Task: estimate the Stillinger-Weber (force field) result for Cd4S2TeSe [Pm].
Answer: enthalpy of mixing ΔH_mix from the P3m1 end members Cd2SSe and Cd2STe 2.795 meV/atom